Computed values

Within PET-OMat-S+D3(BJ) (machine-learned potential), Ba$_4$Li$_3$AgSb$_4$ (space group Imm2, orthorhombic) is found to have a modulus of rigidity (Hill average) of 24.56 GPa, a Hill-averaged Young's modulus of 59.40 GPa, a ν$_{VRH}$ of 0.209, a longitudinal sound speed in the polycrystalline material of 3.567 km s⁻¹, a transverse sound velocity v$_t$ of the polycrystalline aggregate of 2.163 km s⁻¹ and a Θ$_D$ (elastic) of 227.3 K.